CuMnVO4 in Cmcm, start: r²SCAN; G₀W₀@r2SCAN; G0W0 quasiparticle band gap (r2SCAN starting point) 1.90 eV; minimum direct quasiparticle gap within a single spin channel (G_0W_0, r²SCAN starting point) 2.00 eV; CBM exchange splitting ΔEex (G₀W₀/r²SCAN) 0.00 eV; energy separation between the spin-up and spin-down valence band maxima in single-shot GW starting from r2SCAN 0.00 eV
HfWO4 in I4_1/amd, tetragonal, start: r²SCAN; G₀W₀@r2SCAN; G0W0 quasiparticle band gap (r2SCAN starting point) 2.65 eV; minimum direct quasiparticle gap within a single spin channel (G_0W_0, r²SCAN starting point) 3.52 eV; CBM exchange splitting ΔEex (G₀W₀/r²SCAN) 0.58 eV; energy separation between the spin-up and spin-down valence band maxima in single-shot GW starting from r2SCAN 2.34 eV